- ZnAl in P63/mmc: r2SCAN+rVV10 calculated density 5.09 g/cm^3, signed distance to the hull of all other phases (positive above) 35 meV per atom, cohesion energy 2.68 eV/atom, density of states at the Fermi level 0.26 per eV per atom
- Hf2ZnN in Cmcm: DFT-r2SCAN total magnetic moment per atom 0.00 μB/atom
- TaRu8Rh19 in P3m1: DFT-r2SCAN total magnetic moment per atom 0.00 μB/atom
- CaSn2Bi in Cmcm: r2SCAN+rVV10 total magnetic moment per atom 0.00 μB/atom
- CsTh2I5 in P-1: r2SCANh calculated smallest valence-to-conduction band separation at the same k-point 0.80 eV, calculated density 5.65 g/cm^3, signed distance to the hull of all other phases (positive above) 49 meV per atom
- NbSn2 in Fddd: DFT-r2SCAN calculated density 8.12 g/cm^3, signed distance to the hull of all other phases (positive above) -2 meV per atom, cohesion energy 4.43 eV/atom, density of states at the Fermi level 0.54 per eV per atom [expt.: density 8.08 g/cm³]
- ZnAuF7 in Imma, (101) surface: HSE06, as a correction to r2SCAN+rVV10 (remark: from the mean of two faces 0.5 eV apart; a learned potential puts a cut that couldn't be used 0.09 J/m² lower) HSE06-calculated ionization energy (IE) 11.24 eV, HSE06 electron affinity of the most stable surface 8.06 eV
- Zr2Ti19Al39 in Pmm2: DFT-r2SCAN mean atomic volume 16.0 Å3/atom
- chalcopyrite CuBS2, (102) slab: r2SCAN+rVV10 surface energy σ 0.67 J m⁻²
- PdAu6Cd in I4/mmm: DFT-r2SCAN bulk modulus 145 GPa
- antifluorite beryllium carbide: a search for surface states (r2SCAN) calculated band gap narrowing due to unoccupied surface states 0.00 eV, calculated extension of filled surface states into the gap from the valence band edge 0.00 eV, calculated total extent of surface states into the band gap 0.00 eV
- Pb4TiIr3O14 in R-3m: DFT-r2SCAN mean atomic volume 12.4 Å3/atom